{"formula": "beta-Ga2O3", "sg": "C2/m", "case": "Mg on Ga's site next to Mg on Ga's site, charge +1, spin 3/2, on the Ga site with 6 O at a mean 2.00 Å and the Ga site with 6 O at a mean 2.00 Å, about C1 symmetry, nucleus: Ga with 4 O at 1.80 to 1.91 Å, 1.91 Å from the atom with the most spin", "xc": "HSE06", "remark": "the isotropic part lacks core polarization", "isotropic hf interaction constant a of ⁶⁹Ga [MHz]": -26.8, "b(⁶⁹Ga) (axial hf term, A∥ = a + 2b) [MHz]": 0.73}